Calculated properties

HfNbAl6 [C2/m, No. 12], Sn substituting for Al (next to 8 Al, 3 Hf and 1 Nb), on 1 of 18 sublattice sites
functional: DFT (r2SCAN)
DOS within ~0.4 eV of EF: 0.218 states/eV per atom

ZnSiAs2 [R3m, No. 160], Ag substituting for Zn, on 1 of 7 sublattice sites
functional: DFT (r2SCAN)
DOS within ~0.4 eV of EF: 0.194 states/eV per atom

Mg2BiSbN4 [I-4m2, No. 119]
functional: revPBE
DOS within ~0.4 eV of EF: 0.210 states/eV per atom

L12 Ni3Mn [Pm-3m], Cu substituting for Mn, 1 in 8
functional: DFT-PBEsol
DOS within ~0.4 eV of EF: 1.122 states/eV per atom
spin polarization near the Fermi level: 8.54 %
total magnetic moment per cell: 31.99 Bohr magnetons
maximum site-projected spin moment: 3.007 Bohr magnetons

TaNbC2 [P-3m1, No. 164]
functional: revTPSS
DOS within ~0.4 eV of EF: 0.332 states/eV per atom

Si6C5Ge [Pmm2, No. 25], In substituting for Si (site 1 of 4), on 1 of 24 sublattice sites
functional: DFT-PBEsol
DOS within ~0.4 eV of EF: 0.064 states/eV per atom

ScNbSi [Fmmm, No. 69], Al substituting for Si, 8.33% Al substitution
functional: DFT (r2SCAN)
DOS within ~0.4 eV of EF: 0.589 states/eV per atom

PbGe3 [P63mc, No. 186], Sb substituting for Pb, on 1 of 8 sublattice sites
functional: DFT-PBE
DOS within ~0.4 eV of EF: 0.196 states/eV per atom